Calculated properties

TlHfS2Cl [P21/m], +3% uniaxial strain along [010] | DFT-HSE06 | computed direct band gap: 2.270 eV